## As dangling bond (back-bonded to two Ga and one In) with added Cl near the Al2O3/In0.5Ga0.5As(110) interface, 1.0 Å into In0.5Ga0.5As from interface 2, the lower-side (110) In0.5Ga0.5As–Al2O3 interface
r2SCAN results
remark: one site in one model; one charge is only metastable; a lower structure may be missing; the passivant doesn't stay bonded at the defect; the defect moves or rebonds away from this site; the same calculation in HSE06 missed its lab check
Fermi level position above the In0.5Ga0.5As VBM where the stable charge state changes between -1 and -2: 0.69 eV